Simulation summary

Compound  System  Theory  Remark  O 1s core-level binding energy (CLBE, from the surface's pre-adsorption vacuum level, aligned to one measured peak) [eV]  Binding energy offset of the oxygen 1s photoemission peak from the substrate's own peak [eV]
α-cristobalite SiO2(101) surface with 4.9 single silanol groups per nm²  surface O atom (bonded to Si, and to Sb of the adsorbate; 0.3 Å below the adsorbate-free surface's top heavy atom) beside the adsorbed product of the step O-Sb(NMe2)2* + H → O-Sb(NMe2)* + HNMe2 (earlier: Sb(NMe2)3 binds at O-H and loses NMe2 as HNMe2), coverage 0.61 per nm²  PBEsol ΔSCF on r²SCAN+rVV10 geometries  its lab check passed, but had no case like this; the product may have lower forms; less sure, as electrons probably drifted into a level that the hole pulls down  536.87  -1.07